Computed values

Q: What does MACE-MPA-0 (machine-learned potential) give for O₄PtZn₂ (Cmmm, No. 65) (remark: without LO-TO splitting)?
A: The top zone-centre optical mode is 554 1/cm.

Task: estimate the PBEsol+D3(BJ) result for BaN₂Si (I-42d, No. 122) (remark: without LO-TO splitting).
Answer: top zone-centre optical mode 967 1/cm